compound, space group, case, theory, remark, isotropic ³³S hyperfine constant [MHz], b(³³S) [A∥ = a + 2b] [MHz]
rutile SnO2, P42/mnm, "S on O's site, charge +1, spin 1/2, about C2v symmetry, nucleus: S with 3 Sn at 2.36 to 2.40 Å, part of the defect and with the most spin", DD-PBE0 on HSE06 geometries, this charge is never the stable one; the isotropic part lacks core polarization, 29.3, 78.8
monoclinic Ga2O3, -, "In-on-Ga substitution next to a S-on-O substitution, charge +1, spin 1/2, on the O site with 3 Ga at a mean 1.91 Å and the Ga site with 6 O at a mean 2.00 Å, about C1 symmetry, nucleus: S with 2 Ga at 2.23 to 2.34 Å, 1 O at 2.39 Å and 1 In at 2.53 Å, part of the defect and with the most spin", PBEsol on HSE06 geometries, this charge is never the stable one; the isotropic part lacks core polarization, 90.9, 42.9